Computed values

compound & system & functional & result \\
\hline
BiSbTe3 & two-dimensional crystal & PBE & ionization potential (IP) 5.20 eV \\
BeNi & film, in (110) orientation,, ~11 Å thick, outermost Be replaced by Ga & PBEsol & DOS within ~0.2 eV of EF 0.372 states/eV per atom \\